{"compound": "SrGe6N8", "space_group": "Imm2, No. 44", "method": "r²SCAN", "formation enthalpy [eV/atom]": -0.33}
{"compound": "KAuO2", "space_group": "Pmmm", "system": "(021) surface", "method": "r²SCAN", "surface formation energy [J m⁻²]": 0.32}
{"compound": "PdMn2VP2", "space_group": "Pmc2_1, No. 26", "method": "r²SCAN", "remark": "the magnetic order is undecided", "maximum local magnetic moment [μB]": 3.74, "Js [T]": 0.00, "Fermi-level spin polarization magnitude [%]": 0.00, "energy gain of the FM state over the most stable alternative spin configuration [meV per magnetic atom]": -129}
{"compound": "Bi6SbO12", "space_group": "R-3, No. 148", "method": "r²SCAN", "V/N [Å³ per atom]": 15.3}